Calculations on Zn6Se5S (P31m) with optB86b-vdW+U (remark: doubtful: it includes the strain energy of another functional's geometry) yield a mixing enthalpy with respect to P63mc ZnS and P63mc ZnSe of 3.640 meV atom⁻¹.